DFT results

| Compound | Symmetry | Case | measured | Method | Remark | Result |
|---|---|---|---|---|---|---|
| NiCuAl | Cmcm | - | - | DFT (PBEsol) | - | ΘD (elastic) 430.1 K |
| tetragonal PbTe3(100) slab | P4/nmm | 11.2 Å thick film | - | r2SCAN+rVV10 | - | electron work function 4.44 eV |
| Zr2FeSi2 | P4/mbm | (100) surface, 9.2 Å film | - | r2SCAN meta-GGA | - | electron work function 3.68 eV |
| monoclinic Co3PdSiGe3(010) slab | Cm | 8.9 Å thick film | - | GAM | doubtful: it includes the strain energy of another functional's geometry | γ_surf 1.38 J/m2 |
| monoclinic Ni4W | C2/m | - | - | PET-OMat-S (machine-learned potential) | doubtful | B0 206 GPa |
| trigonal TaHf2Se3Te3 | P3m1 | neutral vacant Hf site (Va(Hf)) (next to 6 Te), 36-site supercell | - | DFT-LDA | - | electronic DOS in a window of about ±0.4 eV centered on the Fermi energy 0.475 states/eV per atom |
| monoclinic Mg3Se2Te(010) slab | Cc | 19.4 Å thick film | - | HSE06 hybrid DFT | - | mean NN distance 2.591 Å; vertical distance between the film's topmost and bottommost nuclei 17.76 Å; minimum nearest-neighbour distance 2.489 Å |
| cubic ZnCuNiRh(110) slab | F-43m | 6.1 Å thick film | - | DFT-LDA | doubtful: it includes the strain energy of another functional's geometry | γ_surf 2.13 J/m2 |
| tetragonal NbTa2TiC4 | P4mm | Sc at the Ta position (Sc(Ta)) (site 1 of 2), 1/8 substitution | - | SevenNet-l3i5 (machine-learned potential) | - | substitution energy E_sub -0.29 eV |
| α-lithium nitride | - | - | band gap = 2.2 eV (300 K) | DFT (PBEsol) | - | calculated largest gap near EF 1.085 eV; calculated ε(lowest unoccupied) − ε(highest occupied) 1.085 eV |
| orthorhombic AgCa2N(001) slab | Cmcm | 7.3 Å thick film | - | vdW-DF-C09 | - | γ_surf 0.96 J/m2 |
| tetragonal In5CoLa | P4/mmm | - | - | HSE06 hybrid DFT | - | electronic DOS in a window of about ±0.4 eV centered on the Fermi energy 0.345 states/eV per atom |
| CsNaC2 | Pbcm | neutral Na vacancy, 32-atom cell | - | r2SCAN+D3(BJ) | - | calculated largest gap near EF 3.650 eV; calculated ε(lowest unoccupied) − ε(highest occupied) 0.000 eV |
| orthorhombic Al8Rh2NiCoIr2 | Imm2 | - | - | MACE-MPA-0 (machine-learned potential) | - | B0 167 GPa |
| tetragonal InPd7(100) slab | I4/mmm | 9.8 Å thick film | - | r2SCAN meta-GGA | - | mean NN distance 2.754 Å; vertical distance between the film's topmost and bottommost nuclei 8.085 Å; minimum nearest-neighbour distance 2.733 Å |
| tetragonal Ru2LaMgGe2 | P4mm | Cu at the Ru position (Cu(Ru)), 1/8 substitution | - | r2SCAN meta-GGA | - | electronic DOS in a window of about ±0.4 eV centered on the Fermi energy 0.490 states/eV per atom |
| hexagonal Cu2CeMg | P63/mmc | - | - | DFT (PBEsol) | - | E_form -0.06 eV per atom |
| monoclinic Zn4Ir2Ru2Sc3Mg | Cm | - | - | SOGGA | doubtful: it includes the strain energy of another functional's geometry | E_form -0.39 eV per atom |
| tetragonal Ga2Ag2Ca | P4/nmm | neutral vacant Ga site (Va(Ga)) (4-fold site), 30-site supercell | - | r2SCAN meta-GGA | - | average outward displacement of the defect's nearest neighbors -0.189 Å; largest displacement of a host atom 0.230 Å |
| M-yttrium niobate | - | vanadium at the Nb position, 1/4 substitution | - | AM05 | doubtful: it includes the strain energy of another functional's geometry | substitution energy E_sub 0.96 eV |
| Zn2STe | Cm | Se substituting for Te (site 2 of 3), 1 in 9 | - | r2SCAN+SOC | doubtful: it includes the strain energy of another functional's geometry | substitution energy E_sub -0.81 eV |
| monoclinic AuScBaS3(010) slab | P21/m | 7.8 Å thick film | - | r2SCAN meta-GGA | - | electron affinity 3.17 eV |
| rhombohedral Al5P2AsSb2(11-20) slab | R3m | 8.2 Å thick film | - | GAM | - | valence band maximum below the vacuum level 4.99 eV |
| monoclinic MnAg2F5 | C2/c | Hg at the Ag position (Hg(Ag)), 1/8 substitution | - | r2SCAN meta-GGA | - | net magnetic moment of the simulation cell (spin only) 1 Bohr magnetons; largest local magnetic moment (spin contribution) 3.429 Bohr magnetons |
| tetragonal Zr2Sr2Sb2OF2(100) slab | I4/mmm | 6.5 Å thick film | - | r2SCAN meta-GGA | - | electronic DOS in a window of about ±0.2 eV centered on the Fermi energy 0.367 states/eV per atom |
| Pt5AgZn6 | Cmmm | - | - | HISS | - | electronic DOS in a window of about ±0.4 eV centered on the Fermi energy 0.171 states/eV per atom |
| Nb2CSe2 | P-3m1 | - | - | rVV10 | - | E_form -0.76 eV per atom |
| rhombohedral Mo2VTi2 | R-3m | Hf at the Ti position (Hf(Ti)), 1/14 substitution | - | HSE06 hybrid DFT | - | electronic DOS in a window of about ±0.4 eV centered on the Fermi energy 0.856 states/eV per atom |
| monoclinic barium thiosilicate | P21/m | - | - | r2SCAN meta-GGA | - | electron band mass 0.94 m₀ |
| orthorhombic In2Au5Pd | Pbam | neutral vacant Au site (Va(Au)) (site 3 of 3), 32-site supercell | - | BEEF-vdW | - | electronic DOS in a window of about ±0.4 eV centered on the Fermi energy 0.347 states/eV per atom |
| ZrTiSiGe | Pm | - | - | DFT-LDA | doubtful: it includes the strain energy of another functional's geometry | E_form -0.80 eV per atom |
| rhombohedral AlGaFe3(10-11) slab | R-3m | 16.7 Å thick film | - | DFT (PBEsol) | - | magnetic moment 1.06 μ_B/atom |